First-principles data

substitutional Sn on Co sites at the Σ11 (113)[1-10] STGB in fluorite CoSi2, number of solute atoms per unit GB area = 1.07 nm⁻² | r2SCAN (remark: not checked against measurements) | segregation energy at the most favourable site relative to the corresponding bulk CoSi2 site, negative if bound: -0.78 eV